{"formula": "amorphous WO3 surface (4.1 OH nm⁻²) representing the native oxide on W compared with the amorphous SiO2 surface (4.1 OH nm⁻²)", "case": "initial uptake of bis(2,4-dimethylpentadienyl)ruthenium with no inhibitor, at 10 Pa precursor", "xc": "transition-state theory on HSE06-D3(BJ)//r2SCAN+rVV10 (no better than guessing on published processes)", "remark": "r2SCAN+rVV10 missed its lab check on sticking probabilities; first steps on ideal surfaces, not a film's selectivity; one patch of a glass that a learned potential made; the slab has a lower form; this approach missed its lab check on selectivity; uptake on SiO2 is rough", "lg of the uptake rate on surface-oxidised W relative to that on SiO2, at 250 °C": 8.3, "lg of the uptake rate on surface-oxidised W relative to that on SiO2, at 350 °C": 7.9}